Calculated properties

| formula | symmetry | case | method | result |
|---|---|---|---|---|
| infinite-layer SrNiO2 | - | - | DFT (LDA) | mean density of states in a window of roughly ±0.2 eV centred on EF 0.803 states/eV per atom; mean Fermi speed 2.200 10⁵ m/s; DOS spin polarization near EF -49.22 %; maximum atom-resolved spin moment 0.359 μB |
| PtSn4 | Ccce, orthorhombic | +1% strain along [100], no Poisson relaxation | DFT (r2SCAN) | mean density of states in a window of roughly ±0.2 eV centred on EF 0.280 states/eV per atom; E_strained − E_unstrained 1.031 meV atom⁻¹; σ_uniaxial (tensile > 0) 1.298 GPa |
| K2TaAlO6 | Fm-3m, cubic | - | DFT (r2SCAN) | mean density of states in a window of roughly ±0.2 eV centred on EF 0.585 states/eV per atom |
| CuZr | Pm-3m | - | DFT (LDA) | mean density of states in a window of roughly ±0.2 eV centred on EF 1.338 states/eV per atom; mean Fermi speed 3.055 10⁵ m/s |